{"compound": "RhZn2Ga", "space_group": "P4/mmm", "system": "neutral missing zinc atom (v_Zn), 32-atom supercell", "method": "HSE06", "D(E) averaged from about 0.4 eV below to about 0.4 eV above EF [states/eV per atom]": 0.306}
{"compound": "ZrFe4Al8", "space_group": "C2/m", "system": "neutral missing aluminum atom (v_Al) (12-fold site), 26-atom supercell", "method": "HISS", "D(E) averaged from about 0.4 eV below to about 0.4 eV above EF [states/eV per atom]": 0.294, "degree of spin polarisation around EF [%]": -14.77, "M_tot per cell [Bohr magnetons]": 18.8, "highest spin moment of any atom [Bohr magnetons]": 2.700}